Computed values

When interstitial Y in diamond cubic Si (space group Fd-3m) (charge +2, spin 1/2, about C3v symmetry, nucleus: Si with 4 Si at 2.31 to 2.54 Å and 1 Y at 2.55 Å, 2.55 Å from the atom with the most spin) is calculated with DD-PBE0 on HSE06 geometries, the net spin on the atom (in its Voronoi cell) is 0.030 electrons.

When interstitial B (Bᵢ) in m-HfO₂ (charge 0, spin 1/2, about C1 symmetry, nucleus: Hf with 7 O at 2.04 to 2.24 Å, 3.22 Å from the atom with the most spin) is calculated with HSE06 (remark: this charge is never the stable one), the net spin on the atom (in its Voronoi cell) is 0.011 electrons, the net s spin on the atom (in its PAW sphere) is 0.001 electrons, the net p spin on the atom (in its PAW sphere) is 0.001 electrons and the net d spin on the atom (in its PAW sphere) is 0.010 electrons.

When a Si vacancy (VSi) in 4H-SiC (4H polytype, charge -1, spin 3/2, on the hexagonal site of Si, about C3v symmetry, nucleus: Si with 4 C at 1.89 Å, 4.66 Å from the atom with the most spin, mean of 3 alike) is calculated with r2SCAN on HSE06 geometries, the net spin on the atom (in its Voronoi cell) is 0.005 electrons.

We ran PBEsol on HSE06 geometries on interstitial C (Cᵢ) in beta-Si₃N₄ (space group P6₃/m, #176) (charge 0, spin 1, about Cs symmetry, nucleus: Si with 3 N at 1.71 to 1.74 Å and 1 C at 1.86 Å, 2.35 Å from the atom with the most spin) and found that its net spin on the atom (in its Voronoi cell) is 0.060 electrons.